ωB97M-V//ωB97X-D3(BJ) predicts that the gas-phase dissociative electron attachment e⁻ + SiH(NEt2) → SiH⁻ + NEt2 (remark: not checked against measurements) has an Eth (thermochemical, 0 K) of 2.92 eV. PBE0-D3(BJ)//ωB97X-D3(BJ) predicts that dissociative ionization of gaseous SiCl by electron impact to form Si⁺ + Cl + 2 e⁻ (remark: not checked against measurements) has an Eth (thermochemical, 0 K) of 12.61 eV. r2SCAN-D4//ωB97X-D3(BJ) predicts that dissociative electron capture by gaseous Fe(OH)₂ to form the Fe(OH)⁻ anion and neutral OH (remark: not checked against measurements) has an Eth (thermochemical, 0 K) of 3.33 eV. ωB97M-V//ωB97X-D3(BJ) gives the gas-phase dissociative ionization e⁻ + IrHCl → IrCl + H⁺ + 2 e⁻ (remark: not checked against measurements) an Eth (thermochemical, 0 K) of 16.28 eV. r2SCAN-D4//ωB97X-D3(BJ) gives the gas-phase dissociative ionization e⁻ + GaF2I → GaF2⁺ + I + 2 e⁻ (remark: not checked against measurements) an Eth (thermochemical, 0 K) of 12.29 eV. B2GP-PLYP-D3(BJ)//ωB97X-D3(BJ) predicts that the O⁻ + POF⁺ ion-pair channel of gas-phase PO₂F under electron impact (remark: not checked against measurements) has an Eth (thermochemical, 0 K) of 15.22 eV. r2SCAN-D4//ωB97X-D3(BJ) predicts that dissociative ionization of gaseous MnS by electron impact to form Mn⁺ + S + 2 e⁻ (remark: not checked against measurements) has an Eth (thermochemical, 0 K) of 10.73 eV. B2GP-PLYP-D3(BJ)//ωB97X-D3(BJ) predicts that the gas-phase dissociative electron attachment e⁻ + GeH(OMe) → Ge(OMe)⁻ + H (remark: not checked against measurements) has an Eth (thermochemical, 0 K) of 2.21 eV. PBE0-D3(BJ)//ωB97X-D3(BJ) predicts that dissociative electron attachment to gas-phase AlCl(NH₂) yielding Cl⁻ and Al(NH₂) (remark: not checked against measurements) has an Eth (thermochemical, 0 K) of -0.10 eV. r2SCAN-D4//ωB97X-D3(BJ) predicts that the gas-phase dissociative electron attachment e⁻ + Sc(SiMe3)Cl2 → ScCl2 + SiMe3⁻ (remark: not checked against measurements) has an Eth (thermochemical, 0 K) of 1.49 eV. r2SCAN-D4//ωB97X-D3(BJ) predicts that ZrI⁻ formation by electron attachment to gas-phase ZrClI with loss of a neutral chlorine atom (remark: not checked against measurements) has an Eth (thermochemical, 0 K) of 4.25 eV. ωB97M-V//ωB97X-D3(BJ) predicts that the gas-phase dissociative ionization e⁻ + MoCl4(OiPr) → MoCl4⁺ + OiPr + 2 e⁻ (remark: not checked against measurements) has an Eth (thermochemical, 0 K) of 11.30 eV. ωB97M-V//ωB97X-D3(BJ) predicts that dissociative electron attachment to gas-phase SnHI₂ yielding I⁻ and SnHI (remark: not checked against measurements) has an Eth (thermochemical, 0 K) of -1.63 eV. r2SCAN-D4//ωB97X-D3(BJ) predicts that the gas-phase ion-pair formation e⁻ + WO2(OH)(OtBu) → WO(OH)(OtBu)⁺ + O⁻ + e⁻ (remark: not checked against measurements) has an Eth (thermochemical, 0 K) of 12.86 eV. r2SCAN-D4//ωB97X-D3(BJ) predicts that dissociative electron ionisation of an isolated SiCl₄ molecule giving neutral SiCl₃, Cl⁺ and 2 outgoing electrons (remark: not checked against measurements) has an Eth (thermochemical, 0 K) of 17.56 eV. PBE0-D3(BJ)//ωB97X-D3(BJ) predicts that dissociative electron attachment to gas-phase RhF₂Cl yielding F⁻ and RhFCl (remark: not checked against measurements) has an Eth (thermochemical, 0 K) of -0.35 eV.